With r2SCAN ΔSCF on r2SCAN+rVV10 geometries, we obtain for a C atom (bonded to H and 2 C, and to Al of the surface) of intact adsorbed MgCp2 on F/a-Al2O3 at 7.2 F atoms nm⁻² (coverage 0.90 per nm²) (remark: not checked against measurements; one small patch, and a learned potential made the glass; the surface is metastable, as it has a lower form; partly dissociated, with a bond stretched by over 18%; a bond of the surface opens) a C 1s core-level shift (CLS) referenced to the C atom with H, 2 C and Mg neighbors in an isolated MgCp2 molecule of 0.89 eV, a carbon 1s initial-state core-level shift relative to C bonded to H, 2 C and Mg in gaseous MgCp2 of 1.56 eV and a core-hole screening (final-state) term of the C 1s shift relative to C bonded to H, 2 C and Mg in gaseous bis(cyclopentadienyl)magnesium of -0.67 eV.

Calculations on a C atom (bonded to H and 2 C, and to Zr of the surface; one of 3 alike) of intact adsorbed MgCp2 on bare monoclinic ZrO2(-111) (coverage 0.75 per nm²) with HSE06 ΔSCF on r2SCAN+rVV10 geometries (remark: not checked against measurements; partly dissociated, with a bond stretched by over 18%) yield a C 1s core-level shift (CLS) referenced to the C atom with H, 2 C and Mg neighbors in an isolated MgCp2 molecule of -1.01 eV.

With HSE06 ΔSCF on r2SCAN+rVV10 geometries, we obtain for a C atom (bonded to 3 H and C; 3.8 Å above the adsorbate-free surface's top heavy atom; one of 2 alike) of intact adsorbed SiH3(NiPr2) on bare monoclinic HfO2(-111) (coverage 0.76 per nm²) (remark: not checked against measurements; at best metastable, as a reacted form is lower) a C 1s binding energy minus that of C bonded to 3 H and C in gaseous SiH3(NiPr2) of -0.60 eV.

With r2SCAN ΔSCF on r2SCAN+rVV10 geometries, we obtain for a C atom (bonded to H, 2 C and Mg; C-C 1.37 to 1.48 Å, C-Mg 2.34 Å) of intact adsorbed MgCp2 on dried amorphous SiO2, with strained, exposed Si and 1.4 free OH per nm² (coverage 0.69 per nm²) (remark: not checked against measurements; one small patch, and a learned potential made the glass; the surface is metastable, as it has a lower form; partly dissociated, with a bond stretched by over 18%; at best metastable, as a reacted form is lower; less sure, as electrons probably drifted into a level that the hole pulls down) a C 1s core-level shift (CLS) referenced to the C atom with H, 2 C and Mg neighbors in an isolated MgCp2 molecule of 0.80 eV and a core-hole screening (final-state) term of the C 1s shift relative to C bonded to H, 2 C and Mg in gaseous bis(cyclopentadienyl)magnesium of -0.94 eV.